Cs4Cu2SbBi in Amm2, neutral antisite antimony on the bismuth sublattice (Sb(Bi)), supercell of 32 atoms by DD-RSH-CAM => calculated width of the largest electronic gap close to E_F 1.972 eV, calculated gap between the highest occupied and lowest unoccupied levels 1.972 eV
Ti2Ru3Sb2 in R3m by r2SCAN+D3(BJ)-ATM => calculated width of the largest electronic gap close to E_F 0.546 eV, calculated gap between the highest occupied and lowest unoccupied levels 0.546 eV
CuCdAlS3 in Cm, neutral cadmium monovacancy (V(Cd)), supercell of 36 atoms by Hartree-Fock (remark: doubtful) => calculated width of the largest electronic gap close to E_F 5.052 eV
Al5PSb4 in Cm by Hartree-Fock => calculated width of the largest electronic gap close to E_F 6.581 eV, calculated gap between the highest occupied and lowest unoccupied levels 6.581 eV
Sn2O3 in C2/m by HSE06+D3(BJ) => calculated width of the largest electronic gap close to E_F 1.673 eV, calculated gap between the highest occupied and lowest unoccupied levels 1.673 eV
Pb6S5Te in P-3m1, antimony-on-sulfur substitution (Sb(S)) (site 2 of 3), 1 of 15 replaced by r2SCAN (remark: doubtful: the moment doesn't fit the electron count, so bands are partly filled on this k-mesh) => calculated width of the largest electronic gap close to E_F 0.589 eV, calculated gap between the highest occupied and lowest unoccupied levels 0.000 eV
ScAgPtO4 in Imma, neutral oxygen monovacancy (V(O)) (next to 1 Ag, 2 Pt and 1 Sc), supercell of 28 atoms by PBEsol => calculated width of the largest electronic gap close to E_F 0.406 eV, calculated gap between the highest occupied and lowest unoccupied levels 0.406 eV
Ga3Al2P2As3 in Cm, neutral antisite aluminum on the arsenic sublattice (Al(As)) (next to 3 Al and 1 Ga), supercell of 30 atoms by MS-PBEl => calculated width of the largest electronic gap close to E_F 0.508 eV, calculated gap between the highest occupied and lowest unoccupied levels 0.040 eV